DFT results

compound, space group, system, lab value, theory, remark, result
CsGaTe2, C2/c, -1% biaxial strain in the (010) plane, -, PET-MAD-S 1.6 (machine-learned potential), -, E_strain 0.805 meV atom⁻¹; avg. in-plane stress (+ = tension) -0.325 GPa
BaSrHfZrO6, R-3m, under uniaxial strain of +1% in the [1-100] direction, -, PBEsol, doubtful, direction-averaged hole mass m_h (harmonic mean) 1.192 m_0
In4N3As, Amm2, -, -, MACE-MPA-0 (machine-learned potential), -, mean atomic volume 19 A^3/atom
CO2, P3_221, under 5 GPa, -, GW (G₀W₀@PBEsol), -, calculated band-gap energy 9.1 eV
LuNbO4, Cmmm, -, -, r2SCAN, doubtful, direction-averaged hole mass m_h (harmonic mean) 2.574 m_0
InN, F-43m, -, "InN (wurtzite, P63mc): bulk modulus = 139 GPa (from measured elastic constants)", LDA, -, compression modulus 137 GPa
Ge2BiSbS5, R3m, -, -, r²SCAN+rVV10, -, mean atomic volume 23 A^3/atom
marcasite-type RuAs2, Pnnm, +2% isotropic strain within the (001) plane, -, SevenNet-l3i5+D3(BJ) (machine-learned potential), without LO-TO splitting, highest phonon wavenumber at q = 0 (without LO–TO splitting) 287 cm⁻¹